DFT results

| compound | space group | system | theory | result |
|---|---|---|---|---|
| Al₂Ti₄HfC₃ | R3m | - | WC | DOS near EF (about ±0.4 eV) 0.356 states/eV per atom |
| A15 AuTa₃ | Pm-3n | substitutional Ru impurity at the Au site (Ru_Au), 1 out of 8 | r²SCAN+SOC | DOS near EF (about ±0.4 eV) 0.954 states/eV per atom |
| MoW₂Ta₂S₁₀ | Cm | - | r²SCAN+D3(BJ) | DOS near EF (about ±0.4 eV) 0.214 states/eV per atom |
| Co5Ga3 | Cmmm | Cd substituting for Ga (8-fold site), 1 in 12 | PBEsol | DOS near EF (about ±0.4 eV) 1.010 states/eV per atom; DOS spin polarization near EF -41.71 %; total spin magnetic moment of the cell 16.96 μB; max. atomic spin moment ms 1.741 μB |
| RuV₅Ge₂ | P-4m2 | - | r²SCAN+rVV10 | DOS near EF (about ±0.4 eV) 0.557 states/eV per atom |
| AlNi₂Ti | P6₃/mmc | neutral antisite Ni on the Ti sublattice (Ni_Ti), 32 atoms/cell | PBEsol | DOS near EF (about ±0.4 eV) 0.691 states/eV per atom |
| Pt₂RhY | P4/mmm | neutral antisite Y on the Pt sublattice (Y_Pt), 32 atoms/cell | HISS | DOS near EF (about ±0.4 eV) 0.532 states/eV per atom |
| Sc4AsSb2Bi | P2/m | neutral Bi-on-Sc antisite (next to 1 As, 2 Bi and 3 Sb), 32-atom cell | HSE12 | DOS near EF (about ±0.4 eV) 0.102 states/eV per atom |
| TaHf₄Se₁₀ | P-3m1 | substitutional As impurity at the Se site (As_Se) (site 1 of 5), 1 out of 40 | rVV10 | DOS near EF (about ±0.4 eV) 0.252 states/eV per atom |
| Ga4NP2Sb | Pmm2 | Te substituting for Sb, 1 in 4 | SOGGA11 | DOS near EF (about ±0.4 eV) 0.171 states/eV per atom |
| MoTi₄C₄N | R-3m | substitutional Bi impurity at the Mo site (Bi_Mo), 1 out of 4 | LDA | DOS near EF (about ±0.4 eV) 0.341 states/eV per atom |
| Au₂InSb | P-6m2 | neutral antisite In on the Sb sublattice (In_Sb), 32 atoms/cell | PBEsol | DOS near EF (about ±0.4 eV) 0.313 states/eV per atom |
| GaPtRh₆ | C2/m | neutral antisite Ga on the Pt sublattice (Ga_Pt), 32 atoms/cell | r2SCAN | DOS near EF (about ±0.4 eV) 1.091 states/eV per atom |
| GaTi₄N₂ | Cmcm | substitutional O impurity at the N site (O_N), 12.5% O substitution | r2SCAN | DOS near EF (about ±0.4 eV) 0.469 states/eV per atom |
| CuPtSb | F-43m | neutral Pt vacancy, 24-atom cell | r²SCAN+SOC | DOS near EF (about ±0.4 eV) 0.473 states/eV per atom |
| Ni₈Co₄Fe | C2/m | - | HISS | DOS near EF (about ±0.4 eV) 0.303 states/eV per atom; DOS spin polarization near EF -35.30 %; max. atomic spin moment ms 3.373 μB |